Computed values

ordered Mg<sub>0.5</sub>Zn<sub>0.5</sub>La (Fm-3m), (110) surface, 5.4 Å film by r²SCAN → mean nearest-neighbor separation 3.100 Å, slab thickness d between the centres of the outermost atoms 2.883 Å, minimum nearest-neighbour distance 3.011 Å
V<sub>3</sub>Ag<sub>4</sub> (Fmmm) by SevenNet-l3i5 (machine-learned potential) (remark: doubtful: the cells may differ in a second way, such as a distortion that only some of them made, so their differences needn't come from the stated change) → mean atomic volume 16 Å³ per atom